Simulation summary

## a-SiO2 terminated by OH at an areal density of 4.1 nm⁻², band of the O-H stretch of hydrogen-bonded OH bonded to Si (the 3rd highest in wavenumber of 3 such; one mode per cell) at the reacting site after the step O-H* + SiMe2(NMe2)2 → O-SiMe(NMe2)2* + CH4, 1.5 nm² cell
rev-vdW-DF2 results
remark: such values missed their lab check in r2SCAN+rVV10; one small patch, and a learned potential made the glass; the product may have lower forms
ν̃_harm: 2549 cm-1

## the aqueous conversion of [Sb(OH)(H2O)4]²⁺ (square pyramidal, singlet) to [Sb(OH)(H2O)5]²⁺ (pentagonal pyramidal, singlet), balanced by liquid water
ωB97M-V/SMD//B3LYP-D4 with 12 explicit outer waters and a learned potential's vibrations results
remark: not checked against measurements; unsure by about 10 kJ/mol
Gibbs energy change under standard-state conditions at 25 °C: 12.0 kJ mol⁻¹

## gaseous HfCp2F⁻, anion of: bis(cyclopentadienyl)fluorohafnium
ωB97M-V//ωB97X-D3(BJ) results
ground-state multiplicity: 1

## gas-phase dissociative ionization e⁻ + c-C4H7F → C4H7 (SMILES [CH]1CCC1) + F⁺ + 2 e⁻, parent molecule: fluorocyclobutane
r2SCAN-D4//ωB97X-D3(BJ) results
0 K thermochemical limit for the reaction: 22.30 eV